With r2SCAN (VASP, relaxed), we obtain for silicon contacted by amorphous Co0.50Si0.50 (sample 3) with B in place of Si at site 1 of plane 4 (4 neighboring Si atoms) a dopant segregation energy referenced to the bulk of -0.197 eV, a change in electron Schottky barrier height of 0.720 eV and a ΔV (doped − undoped) of -10.4 Å³.
Calculations on atomic oxygen on a -2% strained Zr(0001) surface with r2SCAN (VASP, four layers) yield an O adsorption energy at 1/4 ML coverage of -6.19 eV, a Δφ(θ = 1/4 ML) of -0.20 eV and a perpendicular O vibrational frequency at 1/4 ML of 429 cm⁻¹.
Calculations on the sulfur dopant occupying the silicon position next to 3 Ge and 1 Si (site 1) within amorphous Ti0.50(Si,Ge)0.50 in contact with Si0.5Ge0.5 (wide sample 6) with a tunnelling model on HSE06 + spin-orbit coupling yield a log₁₀(ρ_c in Ω·cm²) of -8.84.
Calculations on B hopping along Si⁰-Si¹⁺-O at a Si(001)/SiO2 interface, model A (entry 27: Si-Si 2.35 Å, Si-O-Si 141°) with charge +1 with r2SCAN (CP2K, on a learned potential's structure) yield a formation energy referenced to the atom in crystalline Si and the host in the same charge state of 2.36 eV and an energy barrier for the hop of 1.12 eV.
Calculations on a Σ3 (110) twist boundary in copper with interstitial sulfur at position 1 with r2SCAN (our DFT code, relaxing) yield a mean segregation energy ΔE_seg per point defect of -0.704 eV, a boundary energy γ of 0.41 J/m2 and a GB excess volume of 0.826 Å.
Calculations on a (10-13) grain boundary in Ru with C in hole 1 and C in hole 2 and O in hole 3 with PET-MAD (a learned potential) yield a mean segregation energy ΔE_seg per point defect of -0.383 eV, a boundary energy γ of -0.203 J/m2 and a GB excess volume of 0.785 Å.
With PET-MAD (a learned potential), we obtain for silicon moving by the Si(0)-Si(2+)-O route at the boundary of SiO2 with (110)-oriented silicon (entry 25 of model D, Si-Si length 2.35 Å, Si-O-Si angle 134 deg) a formation energy with respect to the atom in crystalline silicon of 2.56 eV and an energy difference for the hop (final minus initial) of 0.823 eV.
Calculations on a Σ7(123) Cu GB whose interstitial site 1 is occupied by C with PET-MAD (a learned potential) yield a mean segregation energy ΔE_seg per point defect of -0.644 eV, a boundary energy γ of 0.493 J/m2 and a GB excess volume of 0.345 Å.
With r2SCAN (our DFT code, unrelaxed), we obtain for silicon contacted by amorphous Ni0.50Si0.50 (sample 1) with B in place of Si at site 1 of plane 3 (4 neighboring Si atoms) a dopant segregation energy referenced to the bulk of -0.447 eV and a change in electron Schottky barrier height of 0.396 eV.
With PET-MAD (a learned potential), we obtain for atomic oxygen on a +7% strained Al(111) surface an O adsorption energy at 1/4 ML coverage of -5.38 eV, an E_ads(O) from 1/4 to 1/2 ML of -5.83 eV, an incremental adsorption energy of O from 1/2 to 1 ML coverage of -6.42 eV and a perpendicular O vibrational frequency at 1/4 ML of 350 cm⁻¹.
With OrbMol (a learned potential, on PBE0 structures), we obtain for the reaction in which SnHF inserts into the bond between H3Si and PH2 an entrance-channel well depth of 53.66 kJ mol⁻¹ and a ΔE_rxn of -55.73 kJ mol⁻¹.
With HSE06 (CP2K, on a learned potential's structure), we obtain for C hopping along O-Si⁴⁺-O at a Si(001)/SiO2 interface, model A (around 28: Si-O-Si 148° and 148°) an energy difference for the hop (final minus initial) of -0.809 eV and an energy barrier for the hop of 2.06 eV.
With PET-MAD (a learned potential), we obtain for N hopping along O-Si⁴⁺-O at a Si(001)/SiO2 interface, model B (around 21: Si-O-Si 150° and 141°) an energy difference for the hop (final minus initial) of 0.745 eV and an energy barrier for the hop of 2.04 eV.
With PET-OMATPES (a learned potential), we obtain for a Σ11(113) grain boundary in Co with P for its roomy atom a mean segregation energy ΔE_seg per point defect of -0.447 eV, a boundary energy γ of -0.119 J/m2 and a GB excess volume of 0.969 Å.
Calculations on a Σ7(123) grain boundary in W with O in hole 1 and Si for its roomy atom with PET-MAD (a learned potential, grain ang: 16, relaxed ang: 11) yield a mean segregation energy ΔE_seg per point defect of -1.94 eV and a GB excess volume of 1.30 Å.
Calculations on atomic oxygen on a -3% strained Mo(110) surface with PET-MAD (a learned potential) yield an O adsorption energy at 1/4 ML coverage of -4.99 eV, an E_ads(O) from 1/4 to 1/2 ML of -4.67 eV, an incremental adsorption energy of O from 1/2 to 1 ML coverage of -4.03 eV and a perpendicular O vibrational frequency at 1/4 ML of 495 cm⁻¹.
With r2SCAN (our DFT code, on VASP's structure, k points: 4), we obtain for the Ga impurity occupying the Si site with 2 Ge and 2 Si neighbours on the film side of the interface between Si0.5Ge0.5 and amorphous Ti0.50(Si,Ge)0.50 (site 1, sample 11) a dopant segregation energy referenced to the bulk of -0.536 eV and a change in electron Schottky barrier height of 0.0963 eV.
With PET-MAD (a learned potential), we obtain for oxygen on a monolayer of Pt on Ir(111), after 1000 L of O2 at 700 K a differential adsorption energy of atomic oxygen at the coverage reached of -1.74 eV and an average oxygen chemisorption energy of -1.69 eV.
With PET-MAD (a learned potential), we obtain for the Ge jump along Si(+1)-Si(+1)-O at the SiO2/Si(110) interface strained by +3.0% (model D, entry 20: 2.33 Å Si-Si bond, 130° Si-O-Si angle) an energy difference for the hop (final minus initial) of 0.167 eV and an energy barrier for the hop of 0.167 eV.
With PET-MAD (a learned potential), we obtain for the molybdenum Σ5(310) boundary with an interstitial oxygen impurity at site #3 a mean segregation energy ΔE_seg per point defect of -2.42 eV, a boundary energy γ of -0.821 J/m2 and a GB excess volume of 0.571 Å.
With PET-MAD (a learned potential), we obtain for Al hopping along O-Si⁴⁺-O at a Si(111)/SiO2 interface, model A (around 7: Si-O-Si 131° and 127°) a formation energy with respect to the atom in crystalline silicon of 1.79 eV and an energy difference for the hop (final minus initial) of -0.0411 eV.
Calculations on Si0.5Ge0.5 contacted by amorphous Ti0.50(Si,Ge)0.50 (sample 9) with P in place of Ge at site 3 of plane 5 (neighboring atoms: 3 Ge, 1 Si) with HSE06 + spin-orbit coupling yield a dopant segregation energy referenced to the bulk of -0.34 eV and a change in electron Schottky barrier height of -0.959 eV.
Calculations on O hopping along O-Si⁴⁺-O at a Si(001)/SiO2 interface, model B (around 30: Si-O-Si 153° and 157°) with charge +1 with PET-MAD (a learned potential) yield an energy difference for the hop (final minus initial) of 0.276 eV and an energy barrier for the hop of 0.791 eV.
Calculations on the Ir Σ11(113) grain boundary with H at interstitial site 2 and P substituted at the tight site with r2SCAN (VASP, on a learned potential's structure, coarse mesh) yield a mean segregation energy ΔE_seg per point defect of -0.794 eV and a boundary energy γ of -1.44 J/m2.